First-principles data

formula  case  method  remark  mean effective co-ordination number of silicon  average bond length d_avg at the Si site [Å]  average Bader effective charge of Si [e]  mean bond-vector change far from the dopant atoms [Å]
Pca2_1 Hf0.5Zr0.5O2 (111) slab in vacuum (6 cation layers)  polar axis c, Hf and Zr in alternate planes, with 1 × (OH⁻ added on the positive face and H⁺ added on the negative face), doped with 1 Si for Hf per 45 Å² cell, dopants in the outermost cation layer at the polarization's negative face  r2SCAN+rVV10  not checked against measurements; includes a lasting rearrangement of the host  4.0  1.642  3.20  0.00
Pca2_1 ZrO2 (111) slab in vacuum (6 cation layers)  polar axis c, with 1 × (OH⁻ added on the positive face and H⁺ added on the negative face), doped with 1 Si for Zr per 46 Å² cell, dopants in the middle layers  r2SCAN+rVV10  not checked against measurements  4.0  1.660  3.19  0.05